{"compound": "a-In–Ga–Zn–O with cation ratio In:Ga:Zn = 1:2:1", "system": "O atom (bonded to 1 In and 2 Ga; 3.95 Å from the defect) at an O vacancy holding two H (charge 0; as two H on metals; the missing O was bonded to 1 Ga and 3 Zn; nearest metals Zn at 1.7 Å, Zn at 1.9 Å, Zn at 1.9 Å, Ga at 2.4 Å and In at 3.5 Å)", "method": "HSE06 on r²SCAN geometries", "remark": "such values missed their lab check; a learned potential made the glass; includes a lasting rearrangement of the glass", "¹⁷O quadrupolar coupling constant C_Q [MHz]": 6.34}
{"compound": "gaseous P(vinyl)Cl2", "method": "PBE0-D3(BJ)", "electric dipole moment [D]": 2.48, "highest occupied molecular orbital (HOMO) energy [eV]": -7.63, "computed HOMO/LUMO gap, ΔEH-L [eV]": 6.07, "zero-point energy (ZPE) [kJ/mol]": 121.7, "standard molar entropy at 298 K [J/(mol K)]": 342, "harmonic wavenumber of the strongest infrared band [cm⁻¹]": 489}
{"compound": "Mo(110) (clean surface)", "system": "MoCl5 adsorbed on a full inhibitor layer of hexafluoroacetylacetone (enol) (bound by Hhfac → C5HO2F6* + ½ H2; 2.6 per nm²), A = 1.54 nm² per cell", "method": "r²SCAN+rVV10", "remark": "not checked against measurements; the adsorbed precursor has a lower state, perhaps behind a barrier", "molecular ΔE_ads (negative for binding) [eV]": -0.62}
{"compound": "the gas-phase dissociative electron attachment e⁻ + Mo(NtBu)2Cl → Mo(NtBu)Cl + NtBu⁻", "method": "B2GP-PLYP-D3(BJ)//ωB97X-D3(BJ)", "remark": "not checked against measurements; spin-contaminated", "0 K thermochemical limit for the reaction [eV]": 4.63}
{"compound": "zinc-blende GaAs", "space_group": "F-43m", "system": "vacancy of Ga, net spin 1 μB at charge -2 and 0 μB at charge -3", "method": "HSE06 hybrid DFT", "remark": "from an extrapolated curve; such values missed their lab check", "Franck–Condon shift dFC in charge state -2, from the geometry of charge state -3 [eV]": 0.15, "Huang–Rhys factor on the q = -2 potential energy surface, starting from the q = -3 structure": 13}
{"compound": "ZrCl4 adsorption complex on fully NH-terminated TiN(111), the NH sitting in the following N layer positions", "system": "coverage 1.08 × 10¹⁴ cm⁻², molecular state", "method": "r²SCAN+rVV10", "remark": "an idealized termination", "adsorbate net charge from Bader analysis [e]": -0.20, "adsorbate-induced work-function shift, Δφ [eV]": 3.34}
{"compound": "tantalum", "space_group": "Im-3m, No. 229", "system": "Ga substituting for Ta at the unstable stacking fault for 1/2[1-11] slip on (110)", "method": "r2SCAN meta-GGA", "Q_Bader(Ga), site nearest the fault plane [e]": -0.80, "nearest-neighbour distance of Ga at the site closest to the fault plane [Å]": 2.794, "Bader charge of Ga far from the fault [e]": -0.77, "shortest interatomic distance to Ga at a site far from the fault [Å]": 2.874, "V_rel (far from the fault) [Å³]": -2.6}
{"compound": "diamond(111) with each topmost C atom bonded to one H atom", "system": "band of the antisymmetric Si-C stretch of CH3 bonded to Si (mixed with the rock of CH3 bonded to Si; 2 modes per cell) at the reacting site after the step C-H* + SiMe3(NMe2) → C-SiMe3* + HNMe2, in-plane cell area of 0.9 nm²", "method": "DFT (PBEsol)", "remark": "the product may have lower forms", "intensity-weighted centroid of the harmonic frequencies [cm⁻¹]": 644}
{"compound": "(101)-oriented α-cristobalite SiO2 with 4.9 × 10¹⁴ single ≡Si-OH groups per cm²", "system": "ordered monolayer of the aminosilane C10H16F9NSi (O-H* + R-SiMe2(NMe2) → O-SiMe2R* + HNMe2, R = 1H,1H,2H,2H-perfluorohexyl), 2.45 molecules/nm², 2 per cell", "method": "optB88-vdW on rev-vdW-DF2 geometries", "remark": "not checked against measurements", "average reaction energy per adsorbate (uncoated surface and gas as reference, negative = favourable) [eV]": -1.48}
{"compound": "gas-phase reaction B(NEt2)3 + H2O → B(NEt2)2(OH) + HNEt2", "method": "PBE0-D3(BJ)", "remark": "not checked against measurements", "ΔrH(298 K) [kJ/mol]": -30.1, "ΔS_rxn at 298 K and 1 bar [J/(mol K)]": 53}
{"compound": "tungsten", "space_group": "Im-3m, No. 229", "system": "vacancy-mediated jump of one Ni solute atom into an adjacent vacant W site, hop length 2.74 Å, hop vector (0.5, 0.5, 0.5) in units of the lattice vectors a, b, c", "method": "DFT (PBEsol)", "remark": "not checked against measurements; not relaxed in its magnetic state", "saddle-point energy relative to the initial state [eV]": 0.69}
{"compound": "free pair of neutral beryllium and lutetium atoms", "system": "lowest potential curve found, separated-atom asymptote set to zero", "method": "scalar-relativistic MP2", "remark": "not checked against measurements; less sure, as one determinant describes the pair poorly", "V(r = 1.3 Å) [eV]": 11.90, "V(r = 1.4 Å) [eV]": 8.710, "V(r = 1.5 Å) [eV]": 6.602, "V(r = 1.6 Å) [eV]": 4.896}
{"compound": "N on O's site in amorphous InGaZnO4", "system": "at an O site originally bonded to In at 2.06 Å, Zn at 2.16 Å, In at 2.21 Å, In at 2.24 Å", "method": "HSE06 (relaxed in HSE06)", "remark": "a learned potential made the glass; not checked against measurements, and a related check on crystals missed; one site in one model; includes a lasting rearrangement of the glass", "reaction energy Er for occupying the vacant O site from ½N2 (charge state going from 0 to -1, electron chemical potential at the CBM, negative if downhill) [eV]": 0.57, "reaction energy Er for occupying the vacant O site from ½N2 (charge state going from +2 to -1, electron chemical potential at the CBM, negative if downhill) [eV]": -0.52}
{"compound": "[CrO2(OH)2] = [CrO3(OH)]⁻ + H⁺ in aqueous solution", "method": "ωB97M-V/C-PCM//B3LYP-D4 with no outer waters and a literature proton hydration energy", "remark": "the same calculation in ωB97M-V/SMD missed its lab check", "acid dissociation constant (pKa) at 25 °C": -4.2}
{"compound": "H-terminated Si(111) (one H per surface Si atom)", "system": "etch step (*Si)3Si• + FNO(g) → (*Si)3SiF + NO(g) (the dangling bond taking F from FNO), simulation cell of 1.15 nm²", "method": "RPBE//r²SCAN+rVV10", "remark": "r2SCAN+rVV10 missed its lab check on barriers; no saddle was found; other bonds change too; semilocal DFT tends to lower or remove radicals' barriers", "overall energy barrier (largest increase from any state to a subsequent one, including desorption) [eV]": 0.00}
{"compound": "the gas-phase dissociation MnOBr2⁻ → MnOBr + Br⁻", "method": "ωB97M-V//ωB97X-D3(BJ)", "remark": "not checked against measurements; spin-contaminated", "dissociation energy at 0 K [eV]": 2.56}